| Formula | Space group | Case | Functional | Lowest optical phonon at the zone centre (negative if imaginary) [cm⁻¹] |
|---|---|---|---|---|
| tetragonal Co2IrSi6 | I4/mmm, tetragonal | - | DFT-PBE | 99.75 |
| rhombohedral Ni3Au | R-3m, rhombohedral | - | EAM (force field) | 55.09 |
| C | - | sheet, -1.6% in-plane biaxial strain | WC | 871.6 |
| orthorhombic KB2C6 | Amm2, orthorhombic | - | PET-OMat-S (machine-learned potential) | -67.79 |